First-principles data

MgScPd6 [P4/mmm] by BEEF-vdW => density of electronic states g(E) within roughly 0.4 eV on either side of the Fermi level 0.804 states/eV per atom
HfSn3S7Se [Cm], neutral Sn-site vacancy (VSn) (next to 4 S and 2 Se), 24-atom simulation cell, with respect to the elemental phases by PET-OMAD-S+D3(BJ) (machine-learned potential) => formation energy 3.58 eV
Ca2Ag, thin film exposing the (10-10) face, thickness: approx. 7 Å by optB86b-vdW => WF 2.90 eV
Mn3Co4Si [I4/mmm], As-for-Si substitution (AsSi), 1 out of 4 by r²SCAN => substitution energy 0.81 eV
Ta3TiV4Si4 [I4mm] by GGA-PBEsol (remark: doubtful) => mixing energy relative to TaVSi and TiVSi in the P4/nmm structure -13.28 meV/atom
HfZrTi2O8 [P422] by GGA-PBEsol (remark: doubtful: the cell and its end members may not have kept one structure) => mixing energy relative to HfTiO4 and ZrTiO4 in the P4/nbm structure 0.084 meV/atom
V8Pt [I4/mmm], (101) surface, 11.4 Å film by PET-OMat-S (machine-learned potential) => specific surface energy 2.58 J/m²
Mg3La2Zn3 [R3m], neutral Zn-site vacancy (VZn) (site 1 of 3), 32-atom supercell by r²SCAN => density of electronic states g(E) within roughly 0.4 eV on either side of the Fermi level 0.436 states/eV per atom
PbSnSeTe [R-3m], Br substituting for Te (next to 6 Sn), 1 in 8 by SCAN+rVV10 (remark: doubtful: it includes the strain energy of another functional's geometry) => substitution energy -0.31 eV
rock-salt ruthenium monohydride, Mn-for-Ru substitution (MnRu), 1 out of 16 by r²SCAN => density of electronic states g(E) within roughly 0.4 eV on either side of the Fermi level 0.574 states/eV per atom, spin polarisation of the electronic states near the Fermi level -0.07 %, net μ_spin per cell 2.668 μ_B, largest local magnetic moment (spin contribution) 3.365 μ_B
Ba6Au3Sb2As [Immm] by optB88-vdW => volume per atom 34.9 A^3/atom
Y3ScAl4(110) [P4/mmm], film thickness 7.4 Å by HSE => WF 3.74 eV
Sc6HfZrO12 [Pm] by r²SCAN => ρ 5.507 g/cm³, mean nearest-neighbor separation 2.106 angstrom, lattice parameter a 8.495 angstrom, length of lattice vector b 3.118 angstrom, cell length c 8.711 angstrom, conventional-cell β 107.1 deg
Fr2HgF2Cl2 [I4/mmm], (100) surface, 5.0 Å film by GGA-PBEsol => conduction band minimum below the vacuum level 2.76 eV
Ti6N2O [P-31m] by GGA-PBEsol => lowest zone-center optical phonon frequency (negative if imaginary) 188.4 cm-1
InGa2AlO6(11-20) [R-3], film thickness 7.8 Å by HSE => ionization energy 8.30 eV
Ca2HgBr6 [C2/m], nanosheet, 4 ML by r2SCAN+D3(BJ) => conduction band minimum below the vacuum level 4.97 eV
Sn2BiSb3Te8 [R3m] by LDA (remark: doubtful: it includes the strain energy of another functional's geometry) => formation energy -0.17 eV/atom
BaLaTi2O6 [P4/mmm], neutral N interstitial, 30-atom cell, from the pure elements by r2SCAN+D3(BJ) => formation energy 2.78 eV
Sr3LaFe4O12 [Im-3m], neutral C interstitial defect (C(i)), 40-atom supercell by r2SCAN+rVV10 (remark: doubtful) => net μ_spin per cell 34.18 μ_B
Mn7PdN2 [P4/mmm], Cl-for-N substitution (ClN), 1 out of 8 by r²SCAN (remark: doubtful) => net μ_spin per cell 102.7 μ_B
In4GaAs5(100) [I-4m2], film thickness 8.5 Å by GGA-PBEsol => conduction band minimum below the vacuum level 4.07 eV
Zr2Ti4NbN7 [Immm] by r²SCAN => density of electronic states g(E) within roughly 0.4 eV on either side of the Fermi level 0.410 states/eV per atom
Zr3Ti5Si4 [Pm] by BLYP (remark: doubtful: it includes the strain energy of another functional's geometry) => mixing energy relative to Zr2Si and Ti2Si in the I4/mcm structure 38.40 meV/atom